DFT results

We ran r²SCAN on Au substituting for Cu in Ca2Pt3CuGa4 (space group P-4m2) (substituted fraction x = 1/4) and found that its substitutional energy is -0.52 eV.

We ran GFN1-xTB (tight binding) on P substituting for Si (next to 3 C) in Ge2SiC (space group Pm) (substituted fraction x = 1/6) and found that its D(E) averaged from about 0.4 eV below to about 0.4 eV above EF is 0.180 states/eV per atom.

When the (11-20) surface of β-USi2 (space group P6/mmm) (10.0 Å film) is calculated with HSE (remark: doubtful: the cells may be in different spin or electronic states, so their differences needn't come from the stated change), the D(E) averaged from about 0.2 eV below to about 0.2 eV above EF is 0.428 states/eV per atom, the spin polarization P close to the Fermi level is -28.46 % and the largest local spin magnetic moment μ_spin is 2.159 Bohr magnetons.

When Ge substituting for Ga in InGaSSe (space group C2/m) (substituted fraction x = 1/6) is calculated with r²SCAN+rVV10, the cell spin magnetic moment is 1 Bohr magnetons and the largest local spin magnetic moment μ_spin is 0.189 Bohr magnetons.